Calculated properties

At the r²SCAN level, barium trisulfide (BaS₃) (space group Aea2) (-1.2% uniaxial strain along [010]) shows a longest distance from Ba to its first shell of neighbours of 3.599 Å and a mean transverse strain of 0.618 %.